DFT results

According to harmonic transition-state theory on optB88-vdW//rev-vdW-DF2, the reaction HCOOH* → HCO* + OH* on Ru(0001) precovered with 1.3 dmbd per nm² (1.59 nm² cell, dmbd: 2,3-dimethylbutadiene) (remark: the same calculation in rev-vdW-DF2 missed its lab check on clean surfaces' barriers; any barrier to entering the layer is left out) has a log10 of the reaction probability per collision from the gas (300 °C, if the layer doesn't block it) of 0.0.

At the harmonic transition-state theory on r2SCAN+rVV10//rev-vdW-DF2 level, the reaction Mo(CH2CHCH2)Cp(CO)2* → Mo(cyclo[CCHCHCHCH])(CH2CHCH2)(CO)2* + H* on Mo(110) precovered with 9.1 CO per nm² (supercell area of 1.75 nm²) (remark: the same calculation in rev-vdW-DF2 missed its lab check on clean surfaces' barriers; the barrier may be far too high, as the path may not begin at the reactant's lowest pose; any barrier to entering the layer is left out; may be too fast, as any rise to the separated fragments isn't counted) shows a log10 of the reaction probability per collision from the gas (300 °C, if the layer doesn't block it) of 0.0.

According to harmonic transition-state theory on rev-vdW-DF2, the elementary step CH3CH2OH* → CH2CH2OH* + H* on Rh(111) precovered with 1.9 cyclopentadienyl groups per nm² (supercell area of 1.57 nm²) (remark: this method missed its lab check on clean surfaces' barriers; any barrier to entering the layer is left out) has a log10 of the reaction probability per collision from the gas (300 °C, if the layer doesn't block it) of -4.2.